Simulation summary

When GeSnPAs (I2₁2₁2₁) is calculated with TASK, the DOS near EF (about ±0.2 eV) is 0.186 states/eV per atom.

We ran r2SCAN on TiHf₂VO₈ (C222) (using the TiHf₂NbO₈ cell parameters) (remark: doubtful) and found that its DOS near EF (about ±0.4 eV) is 0.116 states/eV per atom.

We ran LAK on Pt₅Li₄ (I4/mmm) and found that its DOS near EF (about ±0.2 eV) is 0.494 states/eV per atom.

When Pd₈Zn₂Sb (C2/m) is calculated with PET-OMat-S (machine-learned potential) (remark: without LO-TO splitting), the highest phonon wavenumber at q = 0 (without LO–TO splitting) is 209 cm^-1.